Computed values

DFT (r2SCAN) run on TlPuGeO5 (space group P-1) finished: CBM effective mass = 20.00 m_0
r²SCAN+U run on BaCu2(PO4)2 (space group P-1) finished: convex hull distance ΔE_hull = 8 meV per atom, ρ = 4.15 g/cm3
r²SCAN+rVV10 run on C14H20BClFeOSn (space group #2) finished: per-atom electron population of the occupied H(1s) states = 0.6, VBM-referenced center of mass of the occupied H 1s partial DOS = -6.03 eV, per-atom electron population of the occupied B(2p) states = 1.4, VBM-referenced center of mass of the occupied B 2p partial DOS = -5.04 eV, per-atom electron population of the occupied C(2p) states = 3.0, VBM-referenced center of mass of the occupied C 2p partial DOS = -5.06 eV
DFT (r2SCAN) run on LaVGe (space group P4/nmm) finished: net spin moment = 0.0 μ_B/atom
r²SCAN+rVV10 run on Cs2KScAs2 (space group #72) finished: effective electron mass in the c direction = 0.31 m_0, a-axis electron effective mass = 0.64 m_0, electron effective mass along b = 1.1 m_0
r²SCAN+U run on K2UBr5 (space group Pnma) finished: saturation magnetization = 0.13 T
DFT (r2SCAN) run on Ca2Pd5Au4 (space group #69) finished: ħω_p (intraband, unscreened) = 4.06 eV, minimum unscreened plasma energy over polarizations = 3.15 eV, lowest plasmon excitation energy = 7.48 eV, −ε′/ε″ (633 nm) = 0.22, percentage of solar radiation absorbed by an opaque slab = 42 %, daylight transmittance of a 10 nm film = 30 %
r²SCAN+U run on Sr4Ti3VO12 (space group #139) finished: slope of E_g versus pressure = -9.1 meV/GPa, calculated band-gap deformation potential dE_g/d ln V = 1.72 eV, volume dependence of the magnetic moment, ∂ln m/∂ln V = 0.44, K = 189 GPa